Computed values

MgO6Sn2Zn [No. 146]
functional: PBE
hole mass (harmonic mean over directions): 2.162 m_e

BiN2Th2 [No. 139], at 2 GPa
functional: PBEsol+SOC
density of states within about 0.2 eV of the Fermi level: 0.193 states/eV per atom

B3 calcium telluride
functional: PBE
calculated smallest direct gap: 2.925 eV

NiAs-type molybdenum mononitride
functional: vdW-DF-cx
calculated band gap: 0.00 eV
measured: MoN (phase not stated): band gap = 0 eV (a metal, no gap)

beryllium selenate [No. 82]
functional: LDA
mean electron effective mass: 0.78 m_e

Tl2Ni2O3F2 [C2/m]
functional: r²SCAN
net magnetic moment: 0.00 μB/atom

AlInN3Sc [No. 156], +1.5% axial strain in the [11-20] direction
functional: PBEsol
remark: doubtful: the result may have an error that comes from the set-up or the analysis
mean electron effective mass: 0.58 m_e

bismuth antimonate [No. 65], (001) biaxial strain, ε = -1.6%
functional: PBEsol
longest distance from Bi to its first shell of neighbours: 2.349 Å
strain normal to the (001) plane: 1.270 %

wurtzite AlN [P63mc], -2.4% biaxial strain in the (0001) plane, other dimensions held
functional: PBEsol+D3(BJ)
energy relative to the unstrained cell: 20.93 meV/atom
mean in-plane stress, positive in tension: -14.14 GPa

AlGa2InO6 [No. 164]
functional: PBEsol
density: 5.866 g/cm³
mean distance to the nearest neighbour: 1.961 Å
lattice constant a: 3.212 Å
lattice constant c: 11.95 Å
mean distance from the Al site to its 6 nearest neighbours: 2.053 Å

double perovskite cesium sodium yttrium chloride, at 1 GPa
functional: r²SCAN
calculated band gap: 5.64 eV

CdMn [No. 221]
functional: PBE
volume: 17.7 Å³/atom